Simulation summary

When Mg3WPt12 [P4/mmm] is calculated with DFT (r2SCAN), the theoretical band gap is 0.00 eV.
We ran DFT (r2SCAN) on V3Ni2Rh3 [No. 47] and found that its magnetic moment is 0.00 μB/atom.
When RbTlB2Br8 [R-3] is calculated with r2SCAN+rVV10, the theoretical least direct gap with spin-orbit coupling is 4.25 eV.
We ran DFT (r2SCAN) on Hf2Ru5B2Sb [No. 127] and found that its interband ε2 (3 eV) is 22 and its interband ε2 (5 eV) is 12.
When DyTm2N3 [No. 164] is calculated with DFT (r2SCAN) (remark: 4f levels left out), the energy above hull is 6 meV/atom and the density is 10.74 g/cm³.
When PdPtCu4 [F-43m] is calculated with DFT (r2SCAN), the nearest neighbours (Cu–Cu) is 2.37 Å, the nearest neighbours (Pd–Cu) is 2.78 Å and the nearest neighbours (Pt–Cu) is 2.78 Å.
We ran r2SCAN+rVV10 on Tl2Mg2USe6 [C2/m] and found that its field gradient Vzz (Tl) is -7.23 ×10²¹ V/m², its field gradient's asymmetry (Tl) is 0.19, its field gradient Vzz (Mg) is 0.014 ×10²¹ V/m², its field gradient's asymmetry (Mg) is 0.61, its quadrupole coupling size (Mg) is 0.065 MHz and its highest NQR line (Mg) is 0.018 MHz.
When Ca4Ag2O [No. 139] is calculated with DFT (r2SCAN), the resistivity times mean free path along worst axis is 116 ×10⁻¹⁶ Ω m².